First-principles data

Crystal & Symmetry & Case & Functional & E_vac − E_VBM [eV] \\
\hline
trigonal AlGaNP (11-20) surface & P3m1 & 5.2 Å film & HSE06+D3(BJ) & 5.94 \\